Computed values

With MACE-MPA-0 (machine-learned potential), we obtain for Mo₆CoPt (space group #200) a speed of sound (longitudinal, polycrystalline) of 5.784 km/s, a S-wave velocity of the polycrystalline material of 2.624 km/s and a θ_D^el of 355.3 K. With WC, we obtain for PtNi6 (space group C2/m) (no spin) (remark: doubtful: it includes the strain energy of another functional's geometry) an energy with respect to the ferromagnetically initialized state of 44.96 meV per Ni atom. With DFT (PBE), we obtain for LaGa₃B₄O₁₂ (space group #155) (lattice parameters set to LaSc₃B₄O₁₂ values) a nearest-neighbor distance averaged over all atoms of 1.552 Å and an average distance from the Ga site to its 6 nearest neighbors of 2.099 Å. With DFT (r2SCAN), we obtain for Au2CuSn3 (space group Cm) a min. Au–1NN distance of 2.631 Å and a distance from gold to the furthest atom in its first coordination sphere of 2.969 Å. With PBEsol0, we obtain for YScIn₂N₄ (space group #166) a calculated smallest direct gap of 3.615 eV. Calculations on SnSi₂O₆ (space group #5) with DFT (PBE) yield a cell length a of 9.352 Å, a lattice parameter b of 4.963 Å, a unit-cell edge length c of 5.760 Å, a density of 3.365 g cm⁻³, a nearest-neighbor distance averaged over all atoms of 1.667 Å and a β angle of the conventional unit cell of 90.76 °. Calculations on L12 Pd₃Au with DFT (PBEsol) yield a density of 14.18 g cm⁻³, a nearest-neighbor distance averaged over all atoms of 2.775 Å, a cell length a of 3.925 Å and an average distance from the Pd site to its 12 nearest neighbors of 2.775 Å. With DFT (PBE), we obtain for Pd₂Ni₂GeSi₃ (space group #6) a density of states within about 0.2 eV of the Fermi energy of 0.342 states/eV per atom. With DFT (r2SCAN), we obtain for MgZn2Te3 (space group Cm) (+3% uniaxial strain along [100]) a cell length a of 16.85 Å, a lattice parameter b of 4.369 Å, a unit-cell edge length c of 10.39 Å, a density of 4.858 g cm⁻³, a nearest-neighbor distance averaged over all atoms of 2.682 Å and a min. Mg–1NN distance of 2.752 Å. Calculations on PbWSe4 (space group P2/m) (on the lattice of SnWSe4) with DFT (PBEsol) yield a calculated energy gap of 0.00 eV. With DFT (PBE), we obtain for β-disodium disulfide (P = 4 GPa) a dilatation ΔV/V of -11.43 %. With DFT (PBE), we obtain for Ta₂IrCo₅ (space group #38) (-1.2% biaxial strain parallel to (010)) a density of states within about 0.2 eV of the Fermi energy of 0.850 states/eV per atom.